{"compound": "cubic antiperovskite SnCa₃O", "system": "(110) slab, another cut of the same face", "method": "r²SCAN", "remark": "may be polar", "surface energy [J m-2]": 1.41}
{"compound": "KH₄F₅", "space_group": "I-42m", "system": "(001) slab", "method": "r²SCAN+rVV10", "surface energy [J m-2]": 0.17}
{"compound": "Ag11Sb", "space_group": "R-3m", "system": "(0001) surface", "method": "r²SCAN", "surface energy [J m-2]": 0.53}
{"compound": "NiBaAs", "space_group": "P6₃/mmc", "system": "(10-12) slab, spin-paired calculation", "method": "PBE", "surface energy [J m-2]": 0.61}
{"compound": "Li2BaI4", "space_group": "Cccm", "system": "(110) surface", "method": "r²SCAN+rVV10", "surface energy [J m-2]": 0.24}
{"compound": "BaK₂Te₂", "space_group": "P-3m1", "system": "(01-11) slab", "method": "r²SCAN+rVV10", "surface energy [J m-2]": 0.27}
{"compound": "ZrNi₂Sb", "space_group": "Fm-3m", "system": "(110) slab, spin-paired calculation", "method": "PBE", "surface energy [J m-2]": 0.98}
{"compound": "V₆C₂N", "space_group": "P-31m", "system": "(10-11) slab", "method": "r²SCAN", "surface energy [J m-2]": 3.00}